compound; space group; case; method; surface energy [J/m2]
Sb4Te; P-3m1; (0001) surface; r2SCAN+D4; 0.18
BaPd2Sn; Pnma; (101) surface; DFT-r2SCAN; 0.67
orthorhombic Al2LaN3(110) slab; Cmc21, no. 36; -; DFT-r2SCAN; 1.43
tetragonal ScY2S4(100) slab; I4/mmm, no. 139; -; DFT-r2SCAN; 0.48